Simulation summary

r2SCAN+U run on rhombohedral Ba₇Ca₂Mn₃O₂₀V₂ (R3̄m) (remark: has imaginary modes) finished: most negative vibrational frequency of the lattice = -23 cm^-1, highest lattice vibrational frequency = 949 cm^-1, highest zone-centre LO frequency = 946 cm^-1
r2SCAN+rVV10 run on orthorhombic AgRbSe₄ (P2₁2₁2₁), temp. 300 K finished: frequency at 50% cumulative lattice thermal conductivity for 100 nm grains = 23 cm^-1, frequency at 90% cumulative lattice thermal conductivity for 100 nm grains = 55 cm^-1
r2SCAN with spin–orbit coupling run on orthorhombic Bi₂O₅Sr₂ (Pnma), electrons in the conduction band finished: maximum S²σ/τ at 300 K = 21 ×10¹⁰ W/(m K² s), maximum S²σ/τ at 600 K = 45 ×10¹⁰ W/(m K² s), maximum S²σ/τ at 900 K = 66 ×10¹⁰ W/(m K² s)
r²SCAN run on orthorhombic Dy₂S₄Zn (Pnma) finished: band center of the strongest IR absorption = 201 cm^-1, maximum IR mode intensity = 656 km/mol, IR intensity summed over all modes = 3115 km/mol, frequency of the highest polar LO mode = 366 cm^-1
HSE06 with spin–orbit coupling run on monoclinic ordered Sr₀.₅Ca₀.₅SnTe₂ (P2/m), hole transport finished: maximum S²σ/τ at 300 K = 5.0 ×10¹⁰ W/(m K² s), maximum S²σ/τ at 600 K = 14 ×10¹⁰ W/(m K² s), maximum S²σ/τ at 900 K = 23 ×10¹⁰ W/(m K² s)
r²SCAN run on layered LiNbO₂, temp. 300 K finished: median mean free path (MFP) of heat-conducting phonons = 22 nm, κ-weighted median phonon speed = 4.4 km/s, median phonon lifetime (heat-carrying modes) = 5.0 ps
r2SCAN and r2SCAN+rVV10 run on monoclinic GeKLaSe₄ (P2₁) (remark: signs depend on the cell's orientation) finished: ionic part of the EO coefficient r22 = -1.37 pm/V, ionic part of the EO coefficient r32 = 0.97 pm/V, ionic part of the EO coefficient r52 = -0.88 pm/V, ionic part of the EO coefficient r12 = 0.24 pm/V, ionic part of the EO coefficient r61 = 0.18 pm/V, ionic part of the EO coefficient r43 = 0.05 pm/V
r2SCAN+U run on Cr3B7O13Br (F-43c) (remark: without LO-TO splitting) finished: highest Γ-point phonon frequency = 1240 cm^-1
r²SCAN run on rhombohedral Lu₃O₆Sc (R3̄) finished: average on-site force constant of Lu = 269 N/m, average on-site force constant of Sc = 268 N/m, average on-site force constant of O = 187 N/m
r2SCAN with spin–orbit coupling run on tetragonal Au₂O₄Sr (I4₁/a) finished: intrinsic Seebeck coefficient along the a axis at 900 K = -515 μV/K, c-axis Seebeck coefficient α_c (undoped, T = 900 K) = -70 μV/K
r2SCAN with spin–orbit coupling run on orthorhombic BaCeO₃ (Imma), hole transport finished: maximum S²σ/τ at 300 K = 12 ×10¹⁰ W/(m K² s), maximum S²σ/τ at 600 K = 33 ×10¹⁰ W/(m K² s), maximum S²σ/τ at 900 K = 49 ×10¹⁰ W/(m K² s)
r²SCAN run on orthorhombic N₆WZr₃ (Cmc2₁), temp. 600 K finished: wavenumber below which vibrational modes carry 50% of the heat current = 68 cm^-1, wavenumber below which vibrational modes carry 90% of the heat current = 227 cm^-1